Calculated properties

α-quartz silicon(IV) oxide, complex of a C-for-Si substitution and a Ge-for-Si substitution, charge +1, C1 symmetry, local vibrational mode: the 2nd highest of 2 by DFT (r2SCAN) (remark: its lab check passed, but had no case like this) => harmonic frequency 1481 cm-1, harmonic wavenumber ν̃ with the defect's carbon-12 atom replaced by carbon-13 1443 cm-1
clean (2 × 1) Si(001) surface, band of the O-H stretch of OH bonded to Si (one mode per cell) at the reacting site after the step H2O(g) → OH* + H* (at the two atoms of one dimer (bare Si and bare Si)), in-plane cell area of 2.4 nm² by r2SCAN+rVV10 (remark: the product may have lower forms) => harmonic vibrational frequency 3795 cm-1, anharmonic frequency (Morse estimate) 3605 cm-1, harmonic band position after H → D exchange 2763 cm-1
β-Si3N4(0001) with 6.0 NH2/nm² and 6.0 NH/nm², band of the symmetric N-H stretch of weakly hydrogen-bonded NH2 bonded to Hf and Si (one mode per cell) at the reacting site before the step N-HfCl3* + NH3 → N-HfCl2(NH2)* + HCl (earlier: HfCl4 binds at N-H and loses Cl as HCl), in-plane cell area of 1.5 nm² by r2SCAN+rVV10 (remark: such values missed their lab check in r2SCAN+rVV10) => harmonic vibrational frequency 3458 cm-1, harmonic band position after H → D exchange 2501 cm-1
ordered Hf0.5Zr0.5O2 (space group Pc, #7), complex of a La-for-Hf substitution and the H interstitial, polar orthorhombic phase, Hf and Zr in alternate (001) planes, charge 0, C1 symmetry, local vibrational mode: the highest of 2, mainly a stretch of O-H by RPBE at r2SCAN's lattice => harmonic frequency 3488 cm-1
HfO2(-111) (monoclinic, clean surface), band of the skeletal bend at N bonded to two C and two Hf (mixed with the rock of CH3 bonded to N; the higher in wavenumber of 2 such; one mode per cell) at the reacting site after the step SiMe3(NMe2) → SiMe3* + NMe2*, in-plane cell area of 1.3 nm² by DFT (PBEsol) (remark: such values missed their lab check in r2SCAN+rVV10; the product may have lower forms) => harmonic vibrational frequency 522 cm-1
4H-SiC (space group P63mc), vacancy of Si next to interstitial H, 4H polytype, charge -3, Cs symmetry, local vibrational mode: the 2nd highest of 3 found about its light atoms, a bend or wag of H across its bond to C by HSE06 at r2SCAN's lattice (remark: further local modes may be missing) => harmonic frequency 1040 cm-1
H/Ge(110) (H-capped everywhere but the reacting site), band of the scissor of AsH2 bonded to Ge (one mode per cell) at the reacting site after the step AsH3(g) → AsH2* + H* (at two bonded surface atoms (bare Ge and bare Ge)), in-plane cell area of 1.4 nm² by r2SCAN+rVV10 (remark: the product may have lower forms) => harmonic vibrational frequency 975 cm-1, harmonic band position after H → D exchange 694 cm-1
baddeleyite (zirconium(IV) oxide), complex of a N-for-O substitution and the H interstitial, charge +2, at a 3-fold site of O, C1 symmetry, local vibrational mode: the highest of 3, mainly a stretch of N-H by DFT (r2SCAN) => harmonic frequency 3391 cm-1, harmonic LVM frequency ω after D-for-H substitution at the defect 2477 cm-1, harmonic vibrational frequency with the defect's ¹⁴N replaced by ¹⁵N 3383 cm-1
hydroxyl-covered (0001) face of alpha-Al2O3 with 15.3 bridged OH groups/nm², band of the O-H stretch of OH bonded to two Al (the lower in wavenumber of 2 such; one mode per cell) at the reacting site before the step O-H* + SiCl4 → O-SiCl3* + HCl, in-plane cell area of 1.4 nm² by DFT (PBEsol) (remark: such values missed their lab check in r2SCAN+rVV10) => harmonic vibrational frequency 3674 cm-1
gaseous RhO(OH)⁻, quartet, anion of: hydroxooxorhodium by ωB97X-D3(BJ) => harmonic vibrational wavenumber (mode 1 of 6, in increasing order) 147 cm-1, harmonic vibrational wavenumber (mode 2 of 6, in increasing order) 150 cm-1, harmonic vibrational wavenumber (mode 3 of 6, in increasing order) 490 cm-1, harmonic vibrational wavenumber (mode 4 of 6, in increasing order) 598 cm-1, harmonic vibrational wavenumber (mode 5 of 6, in increasing order) 843 cm-1, harmonic vibrational wavenumber (mode 6 of 6, in increasing order) 3885 cm-1
cubic scandium sesquioxide, H interstitial, charge +1, C1 symmetry, local vibrational mode: the 2nd highest of 3, a bend or wag of H across its bond to O by DFT (r2SCAN) => harmonic frequency 1098 cm-1, harmonic LVM frequency ω after D-for-H substitution at the defect 804 cm-1
(2×1)-reconstructed Si0.25Ge0.75(001) surface terminated with hydrogen except at the reaction site, band of the symmetric Ge-H stretch of GeH3 bonded to Si (2 modes per cell) at the reacting site after the step Ge2H6(g) → GeH3* + GeH3* (at the two atoms of one dimer (bare Si and bare Si)), in-plane cell area of 2.5 nm² by r2SCAN+rVV10 (remark: the product may have lower forms) => harmonic vibrational frequency (intensity-weighted average) 2117 cm-1, anharmonic frequency (Morse estimate) 2039 cm-1, harmonic band position after H → D exchange 1500 cm-1
Si0.5Ge0.5(100), with OH on each dimer's Si and H on its Ge, on alternate sides of the row, band of the Si-O stretch of OH bonded to Si (mixed with the bend of OH bonded to Si; motion of the slab's own bonds; the lower in wavenumber of 2 such; 4 modes per cell), in-plane cell area of 1.2 nm² by DFT (PBEsol) (remark: one random arrangement of the alloy) => harmonic vibrational frequency (intensity-weighted average) 785 cm-1
gaseous SOBr⁺, singlet, cation of: bromooxosulfur by ωB97X-D3(BJ) => harmonic vibrational wavenumber (mode 1 of 3, in increasing order) 323 cm-1, harmonic vibrational wavenumber (mode 2 of 3, in increasing order) 530 cm-1, harmonic vibrational wavenumber (mode 3 of 3, in increasing order) 1382 cm-1
gaseous ReCl3⁺, quartet, cation of: rhenium trichloride by ωB97X-D3(BJ) => harmonic vibrational wavenumber (mode 1 of 6, in increasing order) 70 cm-1, harmonic vibrational wavenumber (mode 2 of 6, in increasing order) 116 cm-1, harmonic vibrational wavenumber (mode 3 of 6, in increasing order) 117 cm-1, harmonic vibrational wavenumber (mode 4 of 6, in increasing order) 473 cm-1, harmonic vibrational wavenumber (mode 5 of 6, in increasing order) 500 cm-1, harmonic vibrational wavenumber (mode 6 of 6, in increasing order) 500 cm-1
indium gallium zinc oxide (space group P2/m, #10), complex of an Al-for-Ga substitution and a N-for-O substitution, Ga and Zn ordered in rows, charge +2, C1 but nearly Cs symmetry, local vibrational mode: the highest of 4 found about its light atoms, mainly a stretch of O-N by PBEsol at r2SCAN's lattice (remark: its lab check passed, but had no case like this; the defect has a further local mode, which wasn't calculated) => harmonic frequency 986 cm-1